Within CCSD(T)//ωB97X-D3(BJ), the gas-phase ion-pair formation e⁻ + InMe(Me-amd) → InMe⁺ + Me-amd⁻ + e⁻ (Me-amd: N,N'-dimethylacetamidinato) (remark: not checked against measurements) is found to have a thermochemical threshold energy at 0 K of 7.65 eV.
the gas-phase dissociative electron attachment e⁻ + SeMe(NHtBu) → Se(NHtBu)⁻ + CH3 was studied in r2SCAN-D4//ωB97X-D3(BJ) (remark: not checked against measurements), where its thermochemical threshold energy at 0 K equals 0.74 eV.
the gas-phase ion-pair formation e⁻ + IrMe(CO)3 → Ir(CO)3⁻ + CH3⁺ + e⁻ was studied in CCSD(T)//ωB97X-D3(BJ) (remark: not checked against measurements), where its thermochemical threshold energy at 0 K equals 10.06 eV.
the gas-phase dissociative ionization e⁻ + BPhCl2 → BCl2 + Ph⁺ + 2 e⁻ was studied in CCSD(T)//ωB97X-D3(BJ) (remark: not checked against measurements), where its thermochemical threshold energy at 0 K equals 13.36 eV.
Within ωB97M-V//ωB97X-D3(BJ), the gas-phase dissociative electron attachment e⁻ + NbCl4(OiPr) → NbCl4 + OiPr⁻ (remark: not checked against measurements) is found to have a thermochemical threshold energy at 0 K of 1.54 eV.
the gas-phase dissociative electron attachment e⁻ + S(OtBu)2 → S(OtBu) + OtBu⁻ was studied in B2GP-PLYP-D3(BJ)//ωB97X-D3(BJ) (remark: not checked against measurements), where its thermochemical threshold energy at 0 K equals 0.91 eV.
Within r2SCAN-D4//ωB97X-D3(BJ), the gas-phase ion-pair formation e⁻ + ScEt2(NH2) → ScEt2⁺ (rearranged) + NH2⁻ + e⁻ (remark: not checked against measurements) is found to have a thermochemical threshold energy at 0 K of 8.95 eV.
the gas-phase dissociative ionization e⁻ + As(NH2)(NHtBu)2 → As(NH2)(NHtBu)⁺ + NHtBu + 2 e⁻ was studied in r2SCAN-D4//ωB97X-D3(BJ) (remark: not checked against measurements), where its thermochemical threshold energy at 0 K equals 8.41 eV.
Within CCSD(T)//ωB97X-D3(BJ), the gas-phase dissociative electron attachment e⁻ + PMe2(NHtBu) → PMe2 + NHtBu⁻ (remark: not checked against measurements) is found to have a thermochemical threshold energy at 0 K of 2.45 eV.
the gas-phase dissociative electron attachment e⁻ + Mg(SiMe3)Cl → Mg(SiMe3) + Cl⁻ was studied in ωB97M-V//ωB97X-D3(BJ) (remark: not checked against measurements), where its thermochemical threshold energy at 0 K equals 1.37 eV.
the process e⁻ + PCl$_2$(NiPr$_2$) → PCl$_2$⁻ + NiPr$_2$ (DEA, gas phase) was studied in PBE0-D3(BJ)//ωB97X-D3(BJ) (remark: not checked against measurements), where its thermochemical threshold energy at 0 K equals 1.47 eV.
the gas-phase ion-pair formation e⁻ + Ru(vtms)(CO)3 → Ru(CO)3⁻ + SiMe3(vinyl)⁺ + e⁻ (vtms: vinyltrimethylsilane) was studied in PBE0-D3(BJ)//ωB97X-D3(BJ) (remark: not checked against measurements), where its thermochemical threshold energy at 0 K equals 8.83 eV.
Within B2GP-PLYP-D3(BJ)//ωB97X-D3(BJ), the process e⁻ + Sc(OAc)$_3$ → Sc(OAc)$_2$⁻ + OAc (DEA, gas phase) (remark: not checked against measurements) is found to have a thermochemical threshold energy at 0 K of 5.75 eV.
the gas-phase dissociative ionization e⁻ + SbH(NEtMe)2 → Sb(NEtMe)2⁺ + H + 2 e⁻ was studied in r2SCAN-D4//ωB97X-D3(BJ) (remark: not checked against measurements), where its thermochemical threshold energy at 0 K equals 8.42 eV.
the gas-phase dissociative electron attachment e⁻ + CuCl(C2Me2) → CuCl⁻ + MeC≡CMe (C2Me2: 2-butyne) was studied in CCSD(T)//ωB97X-D3(BJ) (remark: not checked against measurements), where its thermochemical threshold energy at 0 K equals 0.62 eV.
Within CCSD(T)//ωB97X-D3(BJ), the gas-phase dissociative ionization e⁻ + LaPhCl2 → LaCl2 + Ph⁺ + 2 e⁻ (remark: not checked against measurements) is found to have a thermochemical threshold energy at 0 K of 11.68 eV.
Within ωB97M-V//ωB97X-D3(BJ), the gas-phase dissociative electron attachment e⁻ + AsH(OiPr)2 → AsH(OiPr)⁻ + OiPr (remark: not checked against measurements) is found to have a thermochemical threshold energy at 0 K of 2.10 eV.
the gas-phase ion-pair formation e⁻ + GeCl2(OEt) → GeCl2⁻ + OEt⁺ (rearranged) + e⁻ was studied in CCSD(T)//ωB97X-D3(BJ) (remark: not checked against measurements), where its thermochemical threshold energy at 0 K equals 6.65 eV.
the gas-phase dissociative electron attachment e⁻ + ZrCl3(dmae) → ZrCl2(dmae) + Cl⁻ (dmae: 2-dimethylaminoethoxo) was studied in PBE0-D3(BJ)//ωB97X-D3(BJ) (remark: not checked against measurements), where its thermochemical threshold energy at 0 K equals 1.37 eV.
Within ωB97M-V//ωB97X-D3(BJ), the process e⁻ + Cr(CO)$_5$(PH$_3$) → Cr(CO)$_4$(PH$_3$)⁻ + CO (DEA, gas phase) (remark: not checked against measurements) is found to have a thermochemical threshold energy at 0 K of 0.17 eV.
the EI channel yielding rearranged C5HF6O2⁺ and neutral BCl$_2$ from gas-phase BCl$_2$(C5HF6O2), with 2 electrons outgoing (hfac: hexafluoroacetylacetonato) was studied in r2SCAN-D4//ωB97X-D3(BJ) (remark: not checked against measurements), where its thermochemical threshold energy at 0 K equals 15.33 eV.
Within PBE0-D3(BJ)//ωB97X-D3(BJ), the gas-phase ion-pair formation e⁻ + MgCl(NEtMe) → MgCl⁻ + NEtMe⁺ (rearranged) + e⁻ (remark: not checked against measurements) is found to have a thermochemical threshold energy at 0 K of 6.49 eV.
the gas-phase dissociative electron attachment e⁻ + Cu(allyl)2 → Cu(allyl)⁻ + allyl was studied in B2GP-PLYP-D3(BJ)//ωB97X-D3(BJ) (remark: not checked against measurements), where its thermochemical threshold energy at 0 K equals 0.85 eV.
the gas-phase dissociative ionization e⁻ + MnCp(CO)2(PH3) → MnCp(CO)(PH3)⁺ + CO + 2 e⁻ was studied in B2GP-PLYP-D3(BJ)//ωB97X-D3(BJ) (remark: not checked against measurements; a ground state's spin is unsure), where its thermochemical threshold energy at 0 K equals 9.31 eV.